First-principles data

- monoclinic AlGa3P2Sb2 in C2, no. 5, neutral Al vacancy (VAl), 32-atom cell, from the pure elements: r²SCAN formation energy 3.36 eV
- tetragonal CuTiGeSi in P4/nmm, no. 129, neutral Si vacancy (VSi), 32-atom cell: HSEsol density of states within about 0.4 eV of the Fermi level 0.378 states/eV per atom